## trigonal LiNbO$_{3}$, In$_{\mathrm{Li}}$ defect, 1 in 8
r2SCAN meta-GGA results
remark: doubtful: the moment doesn't fit the electron count, so bands are partly filled on this k-mesh
total magnetic moment per cell: 0.741 μB
maximum atom-resolved spin moment: 0.104 μB

## K2NiF4-type Ba$_{2}$O$_{4}$Sn, Ge$_{\mathrm{O}}$ defect (next to 1 Sn), 1 in 20
DFT (PBEsol) results
total magnetic moment per cell: 2 μB
maximum atom-resolved spin moment: 0.683 μB

## reidite (O$_{4}$SiZr), Cr$_{\mathrm{Si}}$ defect, 1 in 8
N12 results
total magnetic moment per cell: 1.999 μB
maximum atom-resolved spin moment: 1.698 μB

## CuPS$_{3}$ in P4$_{2}$/mnm, Pt$_{\mathrm{Cu}}$ defect, 12.5% Pt
DFT (PBEsol) results
remark: doubtful
total magnetic moment per cell: 0.333 μB
maximum atom-resolved spin moment: 0.086 μB

## wurtzstannite Cu$_{2}$Se$_{4}$SiZn, Bi$_{\mathrm{Se}}$ defect (site 3 of 3), 1 in 16
r2SCAN+D3(BJ)-ATM results
total magnetic moment per cell: 1 μB
maximum atom-resolved spin moment: 0.182 μB

## MgVO3 in Cmcm, Sb substituting for Mg, 12.5% Sb
SCAN+rVV10 results
total magnetic moment per cell: 9 μB
maximum atom-resolved spin moment: 1.557 μB

## 2H-Se$_{2}$W, Mg$_{\mathrm{W}}$ defect, 1 in 8
r2SCAN+D3(BJ) results
remark: doubtful: the moment doesn't fit the electron count, so bands are partly filled on this k-mesh
total magnetic moment per cell: 1.277 μB
maximum atom-resolved spin moment: 0.301 μB

## MgMoN$_{2}$ in P6$_{3}$/mmc, Zn$_{\mathrm{Mo}}$ defect, 1 in 8
r2SCAN meta-GGA results
remark: doubtful: the moment doesn't fit the electron count, so bands are partly filled on this k-mesh
total magnetic moment per cell: 1.142 μB
maximum atom-resolved spin moment: 0.222 μB

## Al$_{3}$Ga$_{4}$N$_{3}$P$_{4}$ in Cm, S$_{\mathrm{N}}$ defect (next to 4 Al), 1 in 9
DFT (PBEsol) results
remark: doubtful
total magnetic moment per cell: 0.145 μB
maximum atom-resolved spin moment: 0.009 μB

## Mg3BN3 in P4/mmm, Si substituting for N (6-fold site), 1 in 24
TASK results
total magnetic moment per cell: 1.032 μB
maximum atom-resolved spin moment: 0.219 μB

## Mg$_{4}$S$_{7}$SeZn$_{4}$ in Pm, Cl$_{\mathrm{S}}$ defect (site 5 of 7), 1 in 14
DFT-LDA results
remark: doubtful: the moment doesn't fit the electron count, so bands are partly filled on this k-mesh
total magnetic moment per cell: 0.569 μB
maximum atom-resolved spin moment: 0.088 μB

## CuO$_{3}$Si in Pmma, Li$_{\mathrm{Si}}$ defect, 12.5% Li
HLE16 results
remark: not the ground state; doubtful: the moment doesn't fit the electron count, so bands are partly filled on this k-mesh
total magnetic moment per cell: 7.699 μB
maximum atom-resolved spin moment: 0.742 μB

## stannite-type CuInMn$_{2}$Se$_{4}$ in I$\bar{4}$2m, Cu$_{\mathrm{Mn}}^{0}$ defect, 32-atom cell
N12 results
total magnetic moment per cell: 4 μB
maximum atom-resolved spin moment: 4.021 μB

## Cu$_{2}$S$_{4}$SiZn in Pmn2$_{1}$, Br$_{\mathrm{S}}$ defect (site 1 of 3), 1 in 16
r2SCAN meta-GGA results
total magnetic moment per cell: 1 μB
maximum atom-resolved spin moment: 0.275 μB

## Ruddlesden-Popper Ba$_{2}$O$_{4}$Zr in I4/mmm, Ge$_{\mathrm{O}}$ defect (next to 1 Zr), 1 in 20
DFT (PBEsol) results
total magnetic moment per cell: 2 μB
maximum atom-resolved spin moment: 0.829 μB

## MoSTe$_{3}$W in Cm, As$_{\mathrm{Te}}$ defect (site 1 of 3), 1 in 12
r2SCAN meta-GGA results
remark: doubtful: the moment doesn't fit the electron count, so bands are partly filled on this k-mesh
total magnetic moment per cell: 0.746 μB
maximum atom-resolved spin moment: 0.147 μB

## Ba$_{2}$InO$_{6}$Os in Fm$\bar{3}$m, Sr$_{\mathrm{Ba}}$ defect, 1 in 8
OFR2 results
remark: not the ground state
total magnetic moment per cell: 12 μB
maximum atom-resolved spin moment: 1.952 μB

## Ag2Cr2O7 in C2/m, V substituting for Cr, 1 in 6
RS-DDH results
remark: doubtful
total magnetic moment per cell: 0.250 μB
maximum atom-resolved spin moment: 0.125 μB

## Ga$_{5}$MnZr in P4/mmm, Pb$_{\mathrm{Ga}}$ defect (12-fold site), 1 in 20
HSEsol results
remark: doubtful
total magnetic moment per cell: 10.98 μB

## C$_{2}$N$_{2}$PbS$_{2}$ in C2/c, Va$_{\mathrm{C}}^{0}$ defect, 28-atom cell
DFT-LDA results
total magnetic moment per cell: 2 μB
maximum atom-resolved spin moment: 0.975 μB

## Ba$_{4}$Fe$_{3}$O$_{12}$Pb in Im$\bar{3}$m, Sr$_{\mathrm{Ba}}$ defect, 1 in 8
HSE06 hybrid DFT results
total magnetic moment per cell: 24 μB
maximum atom-resolved spin moment: 3.665 μB

## MnHgC4N4S4 in P1, neutral C-on-N antisite, 28-atom cell
r2SCAN+rVV10 results
total magnetic moment per cell: 9 μB
maximum atom-resolved spin moment: 4.120 μB

## Ni3In in P63/mmc, V substituting for In, 25% V
WC results
total magnetic moment per cell: 0.000 μB
maximum atom-resolved spin moment: 0.000 μB

## Al$_{4}$B$_{3}$GaN$_{8}$ in Cm, Va$_{\mathrm{Al}}^{0}$ defect (site 1 of 4), 32-atom cell
r2SCAN meta-GGA results
remark: doubtful: the cell, or its vacuum, may be too small for this result
total magnetic moment per cell: 1 μB
maximum atom-resolved spin moment: 0.546 μB